DFT results

Q: What does DFT-r2SCAN give for KLa2Mn2O7 (I4/mmm) (remark: only rough, in a semimetal)?
A: The ratio of the second-greatest to the greatest of the three principal plasma energies is 1.

Q: What does DFT-HSE06 give for Sr3IrO6 (P21/c) (remark: without scattering by spins)?
A: The lattice thermal conductivity along a at 300 K by the Boltzmann equation in HSE06 is 1.96 W/(m K), the lattice thermal conductivity along b at 300 K by the Boltzmann equation in HSE06 is 1.76 W/(m K), the lattice thermal conductivity along c at 300 K by the Boltzmann equation in HSE06 is 2.08 W/(m K), the mean lattice thermal conductivity with one isotope of each element at 300 K by the Boltzmann equation in HSE06 is 1.95 W/(m K) and the lattice thermal conductivity in its best direction at 300 K by the Boltzmann equation in HSE06 is 2.13 W/(m K).